Simulation summary

formula  space group  theory  result
alpha-SnSe  Pnma  r2SCAN+rVV10  weighted surface energy γ̄ (Wulff shape) 0.35 J m⁻²; percentage of total facet area from the dominant form in the equilibrium morphology 32 %; equilibrium crystal shape (ECS) flatness 1.13; crystal elongation from the Wulff construction 1.34; Wulff shape sphericity Ψ 0.89; formation energy of a 5 nm nanoparticle -0.399 eV/atom
(1 1 1) orthorhombic Ca8Ga12O27 surface  Amm2  r2SCAN  E_surf 1.06 J m⁻²